Computed values

Crystal, Symmetry, Functional, Remark, Result
TlCdFI2, "P2_1/m, no. 11", rVV10, doubtful, harmonic average of the effective mass of holes over crystal directions 0.623 mₑ
Pb2TeCl2, R-3m, r²SCAN+rVV10, -, volume per atom 31.8 Å³ per atom
CrRh3, P63/mmc, LDA, -, magnetization M 0.06 μB per atom
SrZnO2 (strontium zinc oxide), "Pnma, no. 62", HSE06, -, d_max from Zn to its first coordination shell 2.037 Å